Formula; Space group; System; Functional; Remark; Result
PdV2S2Se4; C2/m; sheet, 1 layer; r2SCAN+SOC; -; electronic DOS in a window of about ±0.2 eV centered on the Fermi energy 0.234 states/eV per atom
ZrCoNiSn; F-43m; (110) surface, 8.8 Å film; LDA; -; electronic DOS in a window of about ±0.2 eV centered on the Fermi energy 0.803 states/eV per atom
Al2Fe3Si(10-10); P6_3/mmc; 8.3 Å film; HSE06; -; "electronic DOS in a window of about ±0.2 eV centered on the Fermi energy 0.373 states/eV per atom; spin polarisation in the vicinity of the Fermi level -18.18 %; largest on-site spin moment 2.768 μ_B"
La3NiPt3(100); Imm2; 4.0 Å film; PBEsol; -; electronic DOS in a window of about ±0.2 eV centered on the Fermi energy 0.938 states/eV per atom
AlSi2Zr2(100); Immm; 3.9 Å film; HSE06; -; electronic DOS in a window of about ±0.2 eV centered on the Fermi energy 0.625 states/eV per atom
Ca2Cu2Ga; -; (100) film, about 8 Å thick, with Ba for the outermost Ca; GAM; -; electronic DOS in a window of about ±0.2 eV centered on the Fermi energy 0.689 states/eV per atom
CoCr2Te4; C2/m; -; LDA; -; "electronic DOS in a window of about ±0.2 eV centered on the Fermi energy 0.514 states/eV per atom; spin polarisation in the vicinity of the Fermi level 14.06 %; largest on-site spin moment 3.070 μ_B"
NiPdSn2(11-20); P-3m1; 8.0 Å film; HSE12s; -; electronic DOS in a window of about ±0.2 eV centered on the Fermi energy 0.504 states/eV per atom
Ge2Te3; R-3m; (11-20) surface, 4.1 Å film; mBEEF; -; electronic DOS in a window of about ±0.2 eV centered on the Fermi energy 0.545 states/eV per atom
RuTa3(110); Fm-3m; 9.0 Å film; r2SCAN+SOC; -; electronic DOS in a window of about ±0.2 eV centered on the Fermi energy 0.888 states/eV per atom
Co4AgAl5; P4/mmm; (110) surface, 6.0 Å film; LDA; -; electronic DOS in a window of about ±0.2 eV centered on the Fermi energy 0.812 states/eV per atom
Ag2Au2BiSn(100); I4mm; 4.1 Å film; HSE06; doubtful; electronic DOS in a window of about ±0.2 eV centered on the Fermi energy 0.345 states/eV per atom
Ni5Ti3; P4/mmm; -; PBEsol; -; "electronic DOS in a window of about ±0.2 eV centered on the Fermi energy 0.633 states/eV per atom; G_VRH 55.05 GPa; VRH-averaged elastic modulus E 150.5 GPa; elastic modulus C11 224.8 GPa; elastic modulus C12 201.1 GPa; elastic modulus C13 133.3 GPa"
LaIrSbO; P4/nmm; (100) surface, 12.6 Å film; vdW-DF-C09; -; electronic DOS in a window of about ±0.2 eV centered on the Fermi energy 0.270 states/eV per atom
Mo4Ti; R-3m; -; PBEsol; -; electronic DOS in a window of about ±0.2 eV centered on the Fermi energy 0.544 states/eV per atom
AsScY(100); P4/nmm; 4.1 Å film; LDA; -; electronic DOS in a window of about ±0.2 eV centered on the Fermi energy 1.735 states/eV per atom
Al3Pd(100); Pnma; 10.1 Å film; HSE06; doubtful: the cells may differ in a second way, such as a distortion that only some of them made, so their differences needn't come from the stated change; electronic DOS in a window of about ±0.2 eV centered on the Fermi energy 0.287 states/eV per atom
Ca3ZrPd4; P4/mmm; -; PBEsol; -; electronic DOS in a window of about ±0.2 eV centered on the Fermi energy 0.445 states/eV per atom
CaLaZn; I4mm; (110) surface, 10.2 Å film; PBEsol; -; electronic DOS in a window of about ±0.2 eV centered on the Fermi energy 1.174 states/eV per atom
NbNi2Al3; P4/mmm; (110) surface, 8.1 Å film; r2SCAN; -; electronic DOS in a window of about ±0.2 eV centered on the Fermi energy 0.608 states/eV per atom
AlAsZr4(101); P4/mcc; 8.4 Å film; HSE06; -; electronic DOS in a window of about ±0.2 eV centered on the Fermi energy 0.578 states/eV per atom
Al2Fe3(010); Fdd2; 12.3 Å film; PBEsol; doubtful: the cells may differ in a second way, such as a distortion that only some of them made, so their differences needn't come from the stated change; "electronic DOS in a window of about ±0.2 eV centered on the Fermi energy 0.755 states/eV per atom; spin polarisation in the vicinity of the Fermi level -23.74 %; largest on-site spin moment 2.284 μ_B"
GaIrRuV(110); F-43m; 4.2 Å film; r2SCAN; -; "electronic DOS in a window of about ±0.2 eV centered on the Fermi energy 0.588 states/eV per atom; spin polarisation in the vicinity of the Fermi level 1.04 %"
Au2CTi2(10-11); R-3m; 10.5 Å film; r2SCAN; -; electronic DOS in a window of about ±0.2 eV centered on the Fermi energy 0.522 states/eV per atom